tetragonal MgNi$_{2}$Al (P4/mmm); AM05; stiffness matrix element C13 107.8 GPa; stiffness matrix element C33 139.4 GPa; stiffness matrix element C44 100.5 GPa; ν (Hill average) 0.301; isotropic aggregate V$_{P}$ 5.972 km s⁻¹; transverse sound velocity v$_{t}$ of the polycrystalline aggregate 3.189 km s⁻¹
rhombohedral AuSn$_{2}$Sb (R3m); HSE06; DOS within ~0.2 eV of E$_{F}$ 0.452 states/eV per atom; average electron speed at the Fermi level 9.019 10⁵ m/s